DFT results

* Ir(111) (clean surface), Zn atom (in CH3Zn; bonded to C, and to 3 Ir of the surface) of reacted ZnMe2 (split into CH3Zn (on Ir) and CH3 (on Ir)), areal coverage of 0.98 per square nanometer: PBEsol ΔSCF on r2SCAN+rVV10 geometries (remark: its lab check passed, but had no case like this; its calibration, in a metal, may not carry over; other products may be lower) Zn 2p3/2 core-electron binding energy (CEBE) from EF on a scale anchored to one measured line 1020.78 eV
* clean a-InGaZnO4 slab, surface Zn atom (bonded to 3 O, and to P of the adsorbate; 1.6 Å below the adsorbate-free surface's top heavy atom) beside intact adsorbed PH3, areal coverage of 0.86 per square nanometer: PBEsol ΔSCF on r2SCAN+rVV10 geometries (remark: its lab check passed, but had no case like this; one small patch, and a learned potential made the glass; its calibration, in a metal, may not carry over) Zn 2p3/2 core ionization energy (relative to the vacuum level of the surface with no adsorbate, calibrated using one experimental peak) 1027.59 eV